VCd₂O₄ [#69], same cell size and shape as Cd₂MnO₄
functional: PBE
remark: doubtful
electronic density of states near the Fermi level (within about 0.4 eV): 0.395 states/eV per atom

Ta2O5 [Pmmn]
functional: PBE
unit-cell edge length a: 3.864 angstrom
b-axis length: 13.11 angstrom
c-axis length: 3.909 angstrom
density: 7.414 g/cc
mean distance to the closest neighbouring atom: 1.912 angstrom
smallest first-neighbour distance of tantalum: 1.866 angstrom
experimental value: Ta2O5 (phase not stated): density 8.2 g/cm³ (printed as specific gravity)

WSe2, sheet
functional: PBE
electron affinity: 3.5 eV

GeBiSbS₄ [#119]
functional: RPBE
formation enthalpy: -0.1 eV atom⁻¹